Compound & System & Method & Remark & Average interatomic distance in the bonds that stretch [Å] \\
\hline
hydroxylated (101) face of α-cristobalite SiO₂ with 4.9 OH nm⁻² present as single silanols & band of the O-H stretch of hydrogen-bonded OH bonded to Si (one mode per cell) at the reacting site after the step O-HfI3* + H2S → O-HfI2(SH)* + HI (earlier: HfI4 binds at O-H and loses I as HI), 1.6 nm² surface cell & GGA-PBEsol & the product may have lower forms & 0.998 \\